Task: estimate the r2SCAN+rVV10 result for RbTlS4 (P1).
Answer: shear modulus 7 GPa and Young's modulus 18 GPa

Q: What does DFT-r2SCAN give for BaSr2(AsO4)2 (R-3m, rhombohedral)?
A: The density is 5.23 g/cm³, the energy above competing phases is 10 meV/atom and the cohesive energy is 5.13 eV/atom.

Q: What does r2SCAN+rVV10 give for β-lithium gallium oxide?
A: The net magnetic moment is 0.00 μB per atom.

Task: estimate the HSEsol result for AgMg2GaTe4 (I-42m, tetragonal).
Answer: formation energy -0.68 eV per atom

Q: What does DFT-r2SCAN give for SrMg8Al4 (I4/mmm)?
A: The bulk modulus is 47 GPa.

Q: What does DFT-r2SCAN give for cubic aluminum trifluoride?
A: The formation energy is -3.86 eV per atom.
Experiment gives AlF3 (hexagonal, R-3c) a formation enthalpy of -1510.4 kJ/mol, or -3.9136 eV/atom (298 K).

Q: What does DFT-r2SCAN give for ZrCoSi (Pnma, orthorhombic)?
A: The shear modulus is 96 GPa and the Young's modulus is 241 GPa.

Task: estimate the HSE06+D3 result for ZnGaAsS (R3m).
Answer: formation energy -0.65 eV per atom

Task: estimate the r2SCAN+U result for Sr8Cu7ZnF32 (Immm, orthorhombic).
Answer: density 4.45 g/cm³ and energy above competing phases 8 meV/atom

Task: estimate the r2SCAN+U result for CaNiP2O7 (P-1, triclinic).
Answer: bulk modulus 87 GPa

Q: What does DFT-HSE06 give for SrAuO2 (C2/m, monoclinic)?
A: The calculated band gap is 2.88 eV.

Q: What does DFT-HSE06 give for TlNdS2 (R-3m, rhombohedral) (remark: 4f levels left out)?
A: The calculated band gap is 2.17 eV.

Task: estimate the G0W0@r2SCAN result for PbSb2O6-type calcium metaantimonate.
Answer: electrons' onset of fast impact ionisation by G0W0 12.7 eV, holes' onset of fast impact ionisation by G0W0 7.8 eV, lifetime of electrons 15 eV above the conduction bottom by G0W0 3.78 fs and calculated band gap by G0W0, as the ionisation rates use it 5.63 eV
In experiments on it, the band gap is 3.6 eV (layered structure).

Q: What does DFT-r2SCAN give for Cu2CdSnTe4 (I-4, tetragonal)?
A: The shear modulus is 21 GPa and the Young's modulus is 54 GPa.

Task: estimate the DFT-r2SCAN result for In2TeSe (R3m, rhombohedral).
Answer: volume 34.0 Å³ per atom

Q: What does DFT-r2SCAN give for Ti3NbAl2C2 (P3m1)?
A: The density is 4.66 g/cm³, the energy above competing phases is 7 meV/atom, the cohesive energy is 6.12 eV/atom and the states at Fermi level is 0.33 per eV per atom.

Task: estimate the PBEsol, from the Fermi surface result for ZrWSi (Pnma, orthorhombic).
Answer: mean plasma frequency 3.26 eV

Task: estimate the DFT-r2SCAN result for the (151) surface of Ba2GaN (Cmcm).
Answer: surface energy 0.16 J/m²

Task: estimate the r2SCAN, against HSE06's band edges result for interstitial S in InAlO3 (P63/mmc).
Answer: defect's donor level, below the conduction-band bottom 2.34 eV, defect's acceptor level, above the valence-band top 2.77 eV and defect's deepest level, from the nearer band edge 1.71 eV

Q: What does DFT-r2SCAN give for Sm2PdO4 (I4/mmm, tetragonal)?
A: The density is 8.19 g/cm³ and the energy above competing phases is 70 meV/atom.

Q: What does DFT-r2SCAN give for Cu3AsS4(120) (Pmn2_1, orthorhombic)?
A: The surface energy is 0.28 J/m².

Task: estimate the DFT-PBEsol result for A15 Mo3Ir(310).
Answer: work function 4.51 eV

Q: What does DFT-r2SCAN give for Ta2Be3(010) (Cmcm, orthorhombic)?
A: The surface energy is 2.90 J/m².

Q: What does DFT-r2SCAN give for ZrNiIr (P63/mmc)?
A: The density is 12.66 g/cm³, the energy above competing phases is -11 meV/atom, the cohesive energy is 6.53 eV/atom and the states at Fermi level is 0.53 per eV per atom.

Task: estimate the DFT-r2SCAN result for Cs2MgBr4 (I4/mmm).
Answer: electronic permittivity by r2SCAN 2.87

Q: What does r2SCAN+rVV10 give for CuCdGaS3 (P-4, tetragonal)?
A: The net magnetic moment is 0.00 μB per atom.

Q: What does r2SCAN+rVV10 give for Sr11Bi10 (Immm)?
A: The net magnetic moment is 0.00 μB per atom.

Task: estimate the r2SCAN+rVV10 result for Sr2Sb2O7 (Imma).
Answer: density 5.92 g/cm³, energy above competing phases -59 meV/atom and cohesive energy 5.08 eV/atom

Q: What does DFT-r2SCAN give for the neutral oxygen vacancy in InGa7O12 (P-1, triclinic)?
A: The change of the net moment by a vacancy is 0.00 μB.

Q: What does DFT-r2SCAN give for Sc3PN(101) (Pnma, orthorhombic)?
A: The surface energy is 1.39 J/m².

Task: estimate the DFT-r2SCAN result for SrGeTeO6 (P312, trigonal).
Answer: formation energy -1.97 eV per atom

Task: estimate the DFT-r2SCAN result for Hf2CAs (P63/mmc).
Answer: net magnetic moment 0.00 μB per atom